NiAuIn4 [P4/mmm]
functional: PET-OMat-S (machine-learned potential)
shear modulus (VRH average): 26.81 GPa
aggregate Young's modulus Y (VRH): 69.99 GPa
C11: 95.03 GPa
C12: 39.90 GPa
C13: 44.71 GPa
C33: 90.07 GPa

CsPbAlCl6 [P312]
functional: MACE-MPA-0+D3(BJ) (machine-learned potential)
shear modulus (VRH average): 4.23 GPa
aggregate Young's modulus Y (VRH): 11.75 GPa
C11: 27.16 GPa
C12: 21.89 GPa
C13: 12.56 GPa
C33: 18.28 GPa

Sr2SCl2 [P-3m1]
functional: rev-vdW-DF2
shear modulus (VRH average): 12.96 GPa
aggregate Young's modulus Y (VRH): 33.28 GPa
C11: 62.68 GPa
C12: 26.12 GPa
C13: 25.19 GPa

Ba2ScBiO6 [Fm-3m]
functional: MACE-MPA-0 (machine-learned potential)
shear modulus (VRH average): 73.86 GPa
aggregate Young's modulus Y (VRH): 182.9 GPa
C11: 226.3 GPa
C12: 61.43 GPa
C44: 68.64 GPa
VRH Poisson's ratio: 0.238

HgZnSe2 [Cm]
functional: PET-MAD-S 1.6 (machine-learned potential)
shear modulus (VRH average): 20.57 GPa
aggregate Young's modulus Y (VRH): 54.66 GPa
VRH Poisson's ratio: 0.329
longitudinal wave speed cL in a polycrystal: 3.449 km/s
polycrystalline transverse sound velocity: 1.742 km/s
ΘD (elastic): 196.4 K

KRbMg3GeP4 [P2]
functional: DFT-PBEsol
shear modulus (VRH average): 15.07 GPa
aggregate Young's modulus Y (VRH): 37.90 GPa
highest Γ-point phonon frequency of the simulation cell: 373.8 cm⁻¹
energy of mixing ΔE_mix (reference states: Rb2Mg3GeP4 and K2Mg3GeP4, both in space group C222): 0.316 meV per atom
VRH Poisson's ratio: 0.257
longitudinal wave speed cL in a polycrystal: 4.164 km/s

In5GaAs2P4 [C2]
functional: PET-OMAD-S (machine-learned potential)
shear modulus (VRH average): 30.44 GPa
aggregate Young's modulus Y (VRH): 78.54 GPa
VRH Poisson's ratio: 0.290
theoretical Vickers hardness (Hv, empirical model): 4.596 GPa
longitudinal wave speed cL in a polycrystal: 4.534 km/s
polycrystalline transverse sound velocity: 2.465 km/s

TaAs [I41md], at 8 GPa
functional: DFT-PBEsol
shear modulus (VRH average): 108.7 GPa
aggregate Young's modulus Y (VRH): 280.9 GPa
C11: 351.7 GPa
C12: 203.4 GPa
C13: 161.5 GPa
C33: 293.4 GPa

ScAg4Al [F-43m]
functional: DFT-HSE06
shear modulus (VRH average): 40.24 GPa
aggregate Young's modulus Y (VRH): 105.5 GPa
C11: 133.6 GPa
C12: 72.38 GPa
C44: 48.32 GPa
VRH Poisson's ratio: 0.310

Ag2SnTe3 [Imm2]
functional: PET-OMat-S (machine-learned potential)
shear modulus (VRH average): 10.68 GPa
aggregate Young's modulus Y (VRH): 29.16 GPa
VRH Poisson's ratio: 0.365
longitudinal wave speed cL in a polycrystal: 2.959 km/s
polycrystalline transverse sound velocity: 1.362 km/s
ΘD (elastic): 140.4 K

Be2Si2P3Bi [C2]
functional: DFT-PBEsol
shear modulus (VRH average): 57.46 GPa
aggregate Young's modulus Y (VRH): 140.1 GPa
VRH Poisson's ratio: 0.219
longitudinal wave speed cL in a polycrystal: 6.163 km/s
polycrystalline transverse sound velocity: 3.696 km/s

Li2PbSe3 [Imm2]
functional: SevenNet-0 (machine-learned potential)
remark: doubtful: it relaxed to a cell whose proportions differ from the given one's by over 8%
shear modulus (VRH average): 6.02 GPa
aggregate Young's modulus Y (VRH): 16.88 GPa
VRH Poisson's ratio: 0.403
longitudinal wave speed cL in a polycrystal: 2.773 km/s
polycrystalline transverse sound velocity: 1.117 km/s
ΘD (elastic): 126.7 K

Mg2NiCu3 [R-3m]
functional: EAM (force field)
shear modulus (VRH average): 38.73 GPa
aggregate Young's modulus Y (VRH): 104.2 GPa
C11: 163.2 GPa
C12: 84.72 GPa
C13: 84.18 GPa
C33: 182.9 GPa

V2S5 [C2/c]
functional: PET-OMat-S (machine-learned potential)
shear modulus (VRH average): 41.57 GPa
aggregate Young's modulus Y (VRH): 102.2 GPa
VRH Poisson's ratio: 0.229
longitudinal wave speed cL in a polycrystal: 5.875 km/s
polycrystalline transverse sound velocity: 3.482 km/s
ΘD (elastic): 437.0 K

ordered Be2ZnS1.5Se1.5 [P3m1]
functional: PET-OMAD-S (machine-learned potential)
shear modulus (VRH average): 44.03 GPa
aggregate Young's modulus Y (VRH): 111.1 GPa
C11: 135.4 GPa
C12: 51.47 GPa
C13: 36.68 GPa
C33: 179.4 GPa

ordered Cs0.6Li0.4Br [Imm2]
functional: PET-OMAD-S (machine-learned potential)
shear modulus (VRH average): 7.80 GPa
aggregate Young's modulus Y (VRH): 20.11 GPa
VRH Poisson's ratio: 0.289
longitudinal wave speed cL in a polycrystal: 2.518 km/s
polycrystalline transverse sound velocity: 1.371 km/s
ΘD (elastic): 142.7 K

TiNb2CN2 [Amm2]
functional: PET-OMat-S (machine-learned potential)
shear modulus (VRH average): 165.9 GPa
aggregate Young's modulus Y (VRH): 411.7 GPa
VRH Poisson's ratio: 0.241
longitudinal wave speed cL in a polycrystal: 8.364 km/s
polycrystalline transverse sound velocity: 4.886 km/s
ΘD (elastic): 727.6 K

Ga2AlB3N2P4 [Cm]
functional: PET-MAD-S 1.6 (machine-learned potential)
shear modulus (VRH average): 89.41 GPa
aggregate Young's modulus Y (VRH): 220.7 GPa
VRH Poisson's ratio: 0.234
longitudinal wave speed cL in a polycrystal: 8.328 km/s
polycrystalline transverse sound velocity: 4.907 km/s
ΘD (elastic): 687.3 K

ordered Si0.5Ge0.1Sn0.4 [I-4m2]
functional: PET-OMat-S (machine-learned potential)
shear modulus (VRH average): 37.11 GPa
aggregate Young's modulus Y (VRH): 90.89 GPa
C11: 110.0 GPa
C12: 18.42 GPa
C13: 37.15 GPa
C33: 89.89 GPa

Ag2CuIn [Pmm2]
functional: MACE-MPA-0 (machine-learned potential)
remark: doubtful: it relaxed to a cell whose proportions differ from the given one's by over 8%
shear modulus (VRH average): 14.17 GPa
aggregate Young's modulus Y (VRH): 40.13 GPa
C11: 81.97 GPa
C12: 79.05 GPa
C13: 77.11 GPa
C33: 87.55 GPa

Ti6BAs2 [P-62m]
functional: MACE-MPA-0 (machine-learned potential)
shear modulus (VRH average): 86.95 GPa
aggregate Young's modulus Y (VRH): 222.3 GPa
C11: 280.1 GPa
C12: 130.7 GPa
C13: 110.0 GPa
C33: 250.0 GPa

ordered FrTlI0.5Br1.5 [Pm]
functional: DFT-PBEsol
shear modulus (VRH average): 5.83 GPa
aggregate Young's modulus Y (VRH): 15.54 GPa
highest Γ-point phonon frequency of the simulation cell: 84.92 cm⁻¹
energy of mixing ΔE_mix (reference states: FrTlBr2 and FrTlI2, both in space group R-3m): 4.878 meV per atom
VRH Poisson's ratio: 0.332
longitudinal wave speed cL in a polycrystal: 1.994 km/s

stannite Cu2HgGeTe4
functional: DFT-PBEsol
shear modulus (VRH average): 21.09 GPa
aggregate Young's modulus Y (VRH): 55.99 GPa
C11: 72.51 GPa
C12: 45.47 GPa
C13: 45.36 GPa
C33: 68.97 GPa

HfTi2NbN4 [Pmm2]
functional: PET-OMat-S (machine-learned potential)
shear modulus (VRH average): 133.2 GPa
aggregate Young's modulus Y (VRH): 342.8 GPa
VRH Poisson's ratio: 0.286
longitudinal wave speed cL in a polycrystal: 7.294 km/s
polycrystalline transverse sound velocity: 3.991 km/s
ΘD (elastic): 605.0 K

ordered Hf1.5Zr0.5OS [P3m1]
functional: MACE-MPA-0 (machine-learned potential)
shear modulus (VRH average): 58.87 GPa
aggregate Young's modulus Y (VRH): 159.3 GPa
C11: 260.7 GPa
C12: 138.6 GPa
C13: 153.4 GPa
C33: 214.8 GPa

CsHI2 [I4/mcm]
functional: MACE-MPA-0 (machine-learned potential)
shear modulus (VRH average): 5.16 GPa
aggregate Young's modulus Y (VRH): 13.00 GPa
C11: 16.68 GPa
C12: 7.95 GPa
C13: 4.83 GPa
C33: 13.57 GPa

ordered Mg0.8Zn0.2Se [R3m]
functional: SevenNet-l3i5 (machine-learned potential)
shear modulus (VRH average): 18.04 GPa
aggregate Young's modulus Y (VRH): 47.80 GPa
C11: 73.93 GPa
C12: 32.81 GPa
C13: 28.66 GPa
C33: 80.71 GPa

GaVO4 [Cmcm]
functional: PET-OMAD-S (machine-learned potential)
shear modulus (VRH average): 57.57 GPa
aggregate Young's modulus Y (VRH): 144.6 GPa
highest Γ-point phonon frequency of the simulation cell: 941.8 cm⁻¹
VRH Poisson's ratio: 0.256
longitudinal wave speed cL in a polycrystal: 6.286 km/s
polycrystalline transverse sound velocity: 3.599 km/s

Ga2AlPAs2 [Cm]
functional: PET-OMat-S (machine-learned potential)
shear modulus (VRH average): 41.45 GPa
aggregate Young's modulus Y (VRH): 102.9 GPa
VRH Poisson's ratio: 0.242
theoretical Vickers hardness (Hv, empirical model): 6.258 GPa
longitudinal wave speed cL in a polycrystal: 5.363 km/s
polycrystalline transverse sound velocity: 3.129 km/s

ZrNb5 [C2/m]
functional: PET-MAD-S 1.6 (machine-learned potential)
shear modulus (VRH average): 19.31 GPa
aggregate Young's modulus Y (VRH): 54.81 GPa
VRH Poisson's ratio: 0.419
longitudinal wave speed cL in a polycrystal: 4.127 km/s
polycrystalline transverse sound velocity: 1.540 km/s
ΘD (elastic): 195.4 K

trigonal BaSi2
functional: PET-OMAD-S (machine-learned potential)
shear modulus (VRH average): 33.58 GPa
aggregate Young's modulus Y (VRH): 82.90 GPa
C11: 105.9 GPa
C12: 36.41 GPa
C13: 32.99 GPa
C33: 65.35 GPa

VCrNi8 [P4/m]
functional: MACE-MPA-0 (machine-learned potential)
shear modulus (VRH average): 92.77 GPa
aggregate Young's modulus Y (VRH): 241.7 GPa
C11: 304.0 GPa
C12: 139.8 GPa
C13: 168.7 GPa
C33: 276.5 GPa